First-principles data

When a neutral Hf vacancy in Hf2CN in R-3m (28-atom cell, from the pure elements) is calculated with revTPSS (remark: doubtful: it includes the strain energy of another functional's geometry), the formation energy E_f is 5.6 eV. We ran rev-vdW-DF2 on a neutral missing W atom in ordered W0.5Mo0.5Te2 in P-6m2 (24-atom cell, chemical potentials of the pure elements) and found that its formation energy E_f is 2.4 eV. When a neutral Te vacancy (6-fold site) in GeSb2Se2Te2 in R3m (28-atom cell, from the pure elements) is calculated with rVV10, the formation energy E_f is 1.5 eV. When a neutral missing Li atom (8-fold site) in In2AgLi2 in R3m (35-atom cell, chemical potentials of the pure elements) is calculated with PET-OMAD-S (machine-learned potential), the formation energy E_f is 0.6 eV. When a neutral missing Sb atom (site 1 of 5) in Al3Ga3PSb5 in P3m1 (36-atom cell, chemical potentials of the pure elements) is calculated with r²SCAN (remark: doubtful: it includes the strain energy of another functional's geometry), the formation energy E_f is 2.9 eV. When a neutral N self-interstitial in ordered Sc0.4In0.4Ga0.2N in Cm (30-atom cell, chemical potentials of the pure elements) is calculated with MACE-MPA-0 (machine-learned potential), the formation energy E_f is 2.2 eV. When a neutral S self-interstitial in ordered Cd0.6Hg0.4S0.8Se0.2 in Cm (30-atom cell, chemical potentials of the pure elements) is calculated with SevenNet-0 (machine-learned potential), the formation energy E_f is 0.9 eV. We ran PBE+D3(BJ) on neutral Li in an interstitial position in skippenite (Bi2Se2Te) in R-3m (35-atom cell, chemical potentials of the pure elements) (remark: doubtful) and found that its formation energy E_f is -1.1 eV. When a neutral missing Zr atom in rock-salt ZrC in Fm-3m (supercell of 32 atoms, under zirconium-rich conditions) is calculated with PET-OMat-S (machine-learned potential), the formation energy E_f is 8.7 eV. We ran GGA-PBE on a neutral missing Co atom (next to 6 Co, 1 Ge and 6 Si) in ordered CoGe0.25Si0.75 in R3 (32-atom cell, chemical potentials of the pure elements) and found that its formation energy E_f is 1.3 eV. When a neutral missing In atom in SnInTa6 in Pm-3 (32-atom cell, chemical potentials of the pure elements) is calculated with PET-MAD-S 1.6 (machine-learned potential), the formation energy E_f is 3.8 eV. When a neutral Sb antisite on the Te site (next to 3 Bi and 3 Sb) in a sheet of BiSbTe3 (20-atom cell, chemical potentials of the pure elements) is calculated with PET-MAD-S 1.6 (machine-learned potential), the formation energy E_f is 1.2 eV.